Q: What does r²SCAN with HSE06 band edges give for S on Ga's site in chalcopyrite AgGaS2 (space group I-42d)?
A: The donor level (0/+) above Ev is 0.38 eV, the donor level (0/+) below Ec is 1.87 eV, the acceptor level (-/0) above Ev is 1.11 eV and the acceptor level (-/0) below Ec is 1.14 eV.

Q: What does HSE06 give for antisite Te on the Tl sublattice (TeTl) in BiTlTe2 (space group R-3m, No. 166) (remark: further charges may be stable)?
A: The donor level (0/+) above Ev is 0.67 eV and the donor level (0/+) below Ec is 0.00 eV.

Task: estimate the HSE06 result for Al substituting for Hf neighboring Ta substituting for Hf (AlHf–TaHf) in baddeleyite-type HfO2 (remark: the host may rearrange around Al_Hf–Ta_Hf(+2)).
Answer: double donor level (+/2+) above Ev 0.23 eV and double donor level (+/2+) below Ec 5.46 eV

Q: What does r²SCAN with HSE06 band edges give for interstitial H in Ag2Al2TeS3 (space group C2)?
A: The transition level (-/+) above Ev is 1.58 eV and the transition level (-/+) below Ec is 1.02 eV.

Q: What does DD-RSH-CAM give for N on Te's site in CsErCdTe3 (space group Cmcm) (site 8f at 0 0.38 0.54) (remark: 4f levels left out)?
A: The transition level (-/+) above Ev is 0.63 eV and the transition level (-/+) below Ec is 1.92 eV.

Task: estimate the r²SCAN+rVV10 with HSE06 band edges result for Cl substituting for S (ClS) in rock-salt SrS (space group Fm-3m, No. 225).
Answer: donor level (0/+) above Ev 3.39 eV and donor level (0/+) below Ec 0.05 eV

Q: What does r²SCAN with HSE06 band edges give for F substituting for O (FO) in ordered In1.75Ga0.25O3 (space group C2/c, No. 15) (8f site at (0.13, 0.37, 0.04)) (remark: Its formation energy is below zero at every Fermi level, so either the crystal takes up this defect in bulk, or a competing phase that would limit it isn't listed)?
A: The donor level (0/+) above Ev is 2.63 eV and the donor level (0/+) below Ec is 0.02 eV.

Q: What does HSE06 give for Ge substituting for As (GeAs) in monoclinic As2Se3 (space group P2_1/c, No. 14) (atomic position 4e: 0.37, 0.2, 0.76) (remark: further charges may be stable)?
A: The transition level (-/+) above Ev is 0.84 eV and the transition level (-/+) below Ec is 1.23 eV.